Simulation summary

| compound | space group | system | functional | remark | result | experimental value |
|---|---|---|---|---|---|---|
| GaAl3N4 | P3m1 | +1.5% biaxial strain in the (0001) plane | mBJ | - | CBM effective mass 0.31 m₀ | - |
| Tl3Ge | P6_3/mmc | - | LDA | doubtful | density of states N(E) averaged over approximately E_F ± 0.2 eV 0.548 states/eV per atom | - |
| Ni2GeSi | Pmc2_1 | ε_biax = -1.5% in the (001) plane | LDA | - | computed bandgap 0.00 eV | - |
| Sc2AlIn3N6 | C2/m | applied [100]–[010] shear of +1.12% | r2SCAN | - | hole conductivity effective mass (directional harmonic mean) 0.496 m₀; strain energy per atom 0.631 meV per atom; τ 1.555 GPa | - |
| In5AlN6 | P3m1 | - | GFN1-xTB (tight binding) | - | isotropic shear modulus μ (Hill approximation) 29.36 GPa; Young's modulus (Voigt–Reuss–Hill average) 78.37 GPa; C11 121.0 GPa; C12 58.12 GPa; C13 54.57 GPa; C33 134.5 GPa | - |
| K2Cu2Cl3Br3 | Cm | - | PBEsol | - | average first-shell bond length around the K site 3.673 Å | - |
| PdSi | P213 | - | PBEsol | - | density ρ 7.933 g/cm3; mean distance to the closest neighbouring atom 2.560 Å; a 4.829 Å; mean distance between the palladium site and the 7 closest atoms 2.583 Å | PdSi (Pnma): density = 7.69 g/cm³ |
| MgCd3 | Pm-3m | - | PBE | - | K_0 43 GPa | MgCd3 (P63/mmc): bulk modulus = 40.1 GPa (Voigt average from measured stiffnesses) |